| Formula | Symmetry | System | Theory | Remark | Result |
|---|---|---|---|---|---|
| bare W(110) | - | reaction Hf(NEtMe)4 → Hf(NEtMe)3* + NEtMe* (Hf(NEtMe)4 = tetrakis(ethylmethylamido)hafnium) at a full inhibitor layer of butylphosphonic acid (bound by BuPO3H2 → PC4H10O3* + ½ H2; 5.4 per nm²), less one molecule per cell,, 1.48 nm² cell, gas at 10 Pa | transition-state theory on optB88-vdW//r²SCAN+rVV10 | not checked against measurements; a surface atom is drawn up, over an unknown barrier; from a constrained structure, not a true saddle; its electronic state is in doubt; the final products' energy is unknown; the inhibitors move aside, over an unknown barrier; the reference layer relaxed to a lower form; with estimated vibrations | log10 of the net rate per site in s⁻¹, ignoring competing reactions (150 °C) -134.3; log10 of the net rate per site in s⁻¹, ignoring competing reactions (250 °C) -110.0; log10 of the net rate per site in s⁻¹, ignoring competing reactions (350 °C) -93.5 |
| H loss from CH2CHC* to give CHCHC* and H* on the Si-terminated (210) facet of HfSi (axis convention b < c < a) | - | - | harmonic transition-state theory on optB88-vdW//rev-vdW-DF2 | the same calculation in rev-vdW-DF2 missed its lab check on barriers | log10 of the forward rate constant in s⁻¹ (200 °C) 2.1; log10 of the forward rate constant in s⁻¹ (300 °C) 3.9; log10 of the forward rate constant in s⁻¹ (400 °C) 5.2; log10 of the backward rate constant in s⁻¹ (300 °C, per site at unit coverages) 5.2 |
| gaseous tetraisopropoxozirconium (Zr(OiPr)4) | - | C atom (bonded to 3 H and C; one of 8 alike), isolated gas-phase molecule | r²SCAN+rVV10 | - | bond length C-H 1.09 Å; bond length C-C 1.52 Å |
| the gas-phase dissociative ionization e⁻ + CoCl2(py) → CoCl2 + pyridine⁺ + 2 e⁻ | - | py: pyridine | r²SCAN-D4//ωB97X-D3(BJ) | not checked against measurements | thermochemical threshold energy at 0 K 10.14 eV |
| asymmetric 35.4° grain boundary (1 -4 1)/(-11 -4 5) (Σ27) in CsCl-type OsAl | - | - | RPBE | not checked against measurements | grain boundary energy 1.51 J/m² |
| an extra Al atom in amorphous Si4O5N2 | - | charge +1, mean over cells | HSE06 on r²SCAN geometries | not checked against measurements; a learned potential made the glass; a lower path may be missing | barrier to migrate 10 Å from its lowest site 3.48 eV |
| Si36O75H6 model of amorphous SiO2 with a 1:6 OH-to-Si ratio | - | one He atom, at the saddle point, passing through a ring of 11 Si and 11 O at one cell's bottleneck, centered 1.54 Å from the nearest atom of the glass before gas insertion, closest approach He to H 1.78 Å | r²SCAN+rVV10 | the glass is a bond-switching model | Bader charge of He -0.02 e; largest displacement of an atom of the glass 0.39 Å; strain energy of the glass 0.06 eV |
| an isolated pair of neutral O and Zr atoms | - | lowest electronic state found, classical scattering by the repulsive part of the potential, by centre-of-mass energy | scalar-relativistic MP2 | not checked against measurements | momentum-transfer cross section (at 100 eV) 2.54 Å² |
| gaseous LiH | - | name: lithium hydride | B2GP-PLYP-D3(BJ)//ωB97X-D3(BJ) | more diffuse functions might bind the anion more | adiabatic electron affinity 0.30 eV |
| gaseous BiMe2 | - | name: dimethylbismuth | binary-encounter-Bethe (BEB) theory on Hartree-Fock orbitals with an ωB97M-V threshold | not checked against measurements | peak total electron-impact ionization cross section 11.4 Å²; electron energy at the peak of the ionization cross section 60 eV |
| HF adsorbed on fluorinated hexagonal La2O3(0001), with 15.0 F per nm² | - | coverage 0.83 per nm², intact | ωB97M-V//r²SCAN+rVV10 | not checked against measurements; one of several forms of this termination; the surface is metastable, as it has a lower form | adsorption energy (negative if bound) -0.59 eV |
| reaction CH2CHCO* + O* → CHCHCO* + OH* on the Ru(0001) surface | - | - | rev-vdW-DF2 | - | C-H distance in the transition state (breaking bond) 1.54 Å; H-O distance in the transition state (forming bond) 1.31 Å; magnitude of the transition state's imaginary frequency (rigid slab) 1615 cm-1; net Bader charge on the adsorbate in the transition state -1.49 e; zero-point correction to the forward barrier -0.13 eV |
| NiAl (CsCl prototype), Σ5 (310)[001] symmetric tilt GB, Ru on Al site | - | 0.78 nm² per solute atom | r²SCAN | not checked against measurements; the host has moments that may be an artifact | Rice-Wang change in the work of separation per solute atom (negative if embrittling) (solute at its most stable site on either fracture surface) 0.29 eV; change in the work of separation per area (solute at its most stable site on either fracture surface) 0.06 J/m²; free-surface segregation energy from a substitutional site in bulk NiAl (negative if bound) (solute at its most stable site on either fracture surface) -0.35 eV |
| AlN (wurtzite), La content 4.17% of cation sites | - | unstressed single-domain crystal, disorder represented by a single Al46La2N48 quasirandom cell | HSE06 | the same calculation in r2SCAN+rVV10 missed its lab check | piezoelectric constant d33 5.9 pm/V; piezoelectric constant d31 -2.4 pm/V; piezoelectric constant d15 -3.8 pm/V; piezoelectric constant d33,f of a clamped film (along c) 4.38 pm/V |
| isolated F⁰–Ga⁰ atom pair | - | Ga → F (at rest), vs. E_lab, classical scattering on the repulsive part of V(r), lowest state found | scalar-relativistic r²SCAN | not checked against measurements | nuclear stopping cross section (at 467 eV) 392 eV Å²; nuclear stopping cross section (at 1401 eV) 688 eV Å²; nuclear stopping cross section (at 4670 eV) 1080 eV Å²; nuclear stopping cross section (at 14010 eV) 1480 eV Å² |
| the aqueous cleavage of the Ti-N bond of Ti(OOH)(OH)2-NHTi(OH)3 (a cluster model of titanium nitride in peroxide) by HF | - | 3 further explicit waters, etchant at 1 mol/L, a path on which the metal first binds the new group | LC-ωPBE-D3(BJ)/SMD//B3LYP-D4 | this method missed its lab check; the change with temperature is unreliable; the metal has fewer neighbors than in many solids, so may react far more easily than its film; the metal may hold too few waters; ωB97M-V's barriers on metals are below measured ones; forms with a further bridge, which can be much lower, were left out | log10 of the Eyring rate per bond in s⁻¹ (80 °C, 1 mol/L of etchant) 7.2 |
| low-density non-crystalline InGaZnO4 (mass density 5.24 g/cm³) | - | O atom (bonded to 2 In, 1 Ga and 1 Zn; 2.68 Å from the defect) at an O vacancy (charge 0; the missing O was bonded to 2 In and 2 Zn; nearest metals In at 1.7 Å, Zn at 1.9 Å, In at 2.1 Å, Zn at 2.1 Å and Ga at 3.4 Å) | r²SCAN | not checked against measurements; a learned potential made the glass; with the core hole its sign may differ | initial-state O 1s binding-energy shift (relative to its element's mean in the defect-free film) -0.08 eV; initial-state O 1s binding-energy shift (relative to the same atom without the defect) 0.05 eV |
| appearance of Cl⁺ from gaseous GaCl2(OSiH3) under electron impact (co-products: GaCl(OSiH3) + 2 e⁻) | - | - | r²SCAN-D4//ωB97X-D3(BJ) | not checked against measurements | thermochemical threshold energy at 0 K 17.15 eV |
| Rh | Fm-3m | Ge migration by the vacancy mechanism, path: the lowest for long-range travel, on Rh's site, paired with a vacancy of Rh | r²SCAN | the same calculation in PBEsol missed its lab check | migration volume (positive if pressure raises the barrier) 2.6 Å³; slope of the migration barrier with tensile biaxial strain in the (111) plane (minimum over orientations) -89 meV/%; slope of the migration barrier with tensile biaxial strain in the (111) plane (maximum over orientations) -24 meV/%; slope of the migration barrier with tensile strain under uniaxial stress along [100] (minimum over orientations) -96 meV/%; slope of the migration barrier with tensile strain under uniaxial stress along [100] (maximum over orientations) 22 meV/% |
| monoclinic hafnia | P21/c | rhodium-on-hafnium substitution, spin-polarized, total moment 0 μB at charge state -1 and 1 μB at charge state -2 | HISS + one-dimensional multiphonon theory with HSE06 coupling | the carrier changes its orbital on the way; from an extrapolated curve; such values missed their lab check badly, and real capture can be far faster | direct multiphonon capture cross-section at 300 K (electron capture at charge -1) 1.2e-17 cm² |
| rutile TiO2 with 2 Al_Ti and 1 V_O per 8-f.u. cell | - | film orientation: (001), biaxial strain: -1%, space group: Cm, configuration: lowest in energy found | r²SCAN+rVV10 | not checked against measurements | strain energy relative to the stress-free cell 6.0 meV per formula unit; mean in-plane stress (positive if tensile) -3.3 GPa |
| a-Al2O3 with an OH site density of 7.2 sites/nm² | - | reaction C3H9Si* + H2 → C3H10Si + H* at a full inhibitor layer of (diethylamino)trimethylsilane (bound by SiMe3(NEt2) + H* → SiC3H9* + C4H11N; 2.7 per nm²), supercell area 1.11 nm², p_gas = 10 Pa | transition-state theory on HSE06-D3(BJ)//r²SCAN+rVV10 | r2SCAN+rVV10 missed its lab check on layers' densities and losses; one patch of a glass that a learned potential made; the slab has a lower form; with estimated vibrations | log10 of the net rate per site in s⁻¹, ignoring competing reactions (150 °C) -23.8; log10 of the net rate per site in s⁻¹, ignoring competing reactions (250 °C) -18.8; log10 of the net rate per site in s⁻¹, ignoring competing reactions (350 °C) -15.4; log10 of the net rate per site in s⁻¹, ignoring competing reactions (450 °C) -12.9 |
| clean p(2×2)-reconstructed Ge(100) surface with asymmetric dimers | - | reaction PH3 → PH2* + H*, supercell area 1.28 nm², p_gas = 10 Pa | transition-state theory on HSE06-D3(BJ)//r²SCAN+rVV10 | r2SCAN+rVV10 missed its lab check on sticking probabilities; a lower path may exist | Arrhenius activation energy of the reaction from the adsorbed state (250 °C) 0.62 eV; log10 of the rate constant of the reaction from the adsorbed state in s⁻¹ (250 °C) 6.2; log10 of the reverse rate constant in s⁻¹ (250 °C) 3.3; log10 of the forward rate per site in s⁻¹, ignoring the reverse reaction (250 °C) 4.5 |
| otherwise H-covered 4H-SiC(0001) with bilayer steps | - | reaction SiCl3CH3(g) → SiCl2CH3* + Cl* (dissociative adsorption) at two neighbouring atoms of a step's edge (bare C and bare C), 2.62 nm² cell | rev-vdW-DF2//r²SCAN+rVV10 | r2SCAN+rVV10 missed its lab check on barriers; a spin crossing wasn't calculated; its electronic state is in doubt; the saddle may be that of another motion | activation barrier (from the adsorbed state) 1.09 eV; overall barrier (largest rise from any state to a later one) 1.09 eV |